Calculated properties

- Ni monomer on bare GaN(10-10): transition-state theory on PBEsol with r2SCAN+rVV10's prefactor (remark: the same calculation in r2SCAN+rVV10 missed its lab check on barriers; functionals disagree on its spin) per-path rate constant for hopping in the direction with the second-lowest barrier at 25 °C 2.4e-12 s⁻¹, per-path rate constant for hopping in the direction with the second-lowest barrier at 100 °C 1.8e-07 s⁻¹, per-path rate constant for hopping in the direction with the second-lowest barrier at 250 °C 0.068 s⁻¹, per-path rate constant for hopping in the direction with the second-lowest barrier at 400 °C 84 s⁻¹